We ran learned potential, on a structure that it relaxed and DFT didn't on the (10-13) surface of TiMoN2 [P63/mmc] and found that its ΔE_Cl* (MLFF energy and relaxation, not DFT-relaxed) is -2.65 eV.